Within r²SCAN, an yttrium-for-scandium substitution (site 3 of 4) in Sc5Ga3 (C2/m) (1 out of 20) is found to have a ΔE_sub of 0.02 eV. A cadmium-for-indium substitution (12-fold site) in Ag7Cu2In3 (Pm) (1 out of 9) was studied in PET-MAD-S 1.6 (machine-learned potential), where its ΔE_sub equals 0.02 eV. Within mBEEF, a silver-for-titanium substitution in NiAs-type titanium monoselenide (1 out of 18) (remark: doubtful: it includes the strain energy of another functional's geometry) is found to have a ΔE_sub of 2.13 eV. An antimony-for-silicon substitution (site 1 of 4) in Sn4Si4C3Ge5 (P1) (1 out of 8) was studied in r²SCAN, where its ΔE_sub equals 0.26 eV. A lead-for-indium substitution in MgInAlTe4 (I-4) (1 out of 5) was studied in HSE06 (remark: doubtful: it includes the strain energy of another functional's geometry), where its ΔE_sub equals 1.29 eV. Within r²SCAN+D3(BJ)-ATM, Ir substituting for Ag in AgAlTe2 (I-42d) (1 in 10) is found to have a ΔE_sub of 2.51 eV. A bismuth-for-tellurium substitution (next to 3 Hf) in a sheet of ordered Hf0.75Ti0.25Te2 (1 out of 24) was studied in HSE06 (remark: doubtful: it includes the strain energy of another functional's geometry), where its ΔE_sub equals 1.88 eV. An indium-for-lead substitution in Rb2CdPb (Cmcm) (1 out of 8) was studied in HSE06, where its ΔE_sub equals 0.69 eV. In substituting for Zn in Ti5PtZn2 (C2/m) (1 in 8) was studied in PET-OMAD-S (machine-learned potential), where its ΔE_sub equals 0.10 eV. A silicon-for-arsenic substitution (site 3 of 4) in Ga6PAs4Sb (Pmm2) (1 out of 8) was studied in SCAN (remark: doubtful: it includes the strain energy of another functional's geometry), where its ΔE_sub equals 1.51 eV. A magnesium-for-indium substitution (site 5 of 7) in In7P6Sb (Cm) (1 out of 21) was studied in r²SCAN, where its ΔE_sub equals -0.34 eV. A phosphorus-for-tin substitution (next to 3 Ge and 1 Si) in ordered Sn0.125Ge0.4375Si0.4375 (Pm) (1 out of 4) was studied in r²SCAN+SOC, where its ΔE_sub equals 0.14 eV.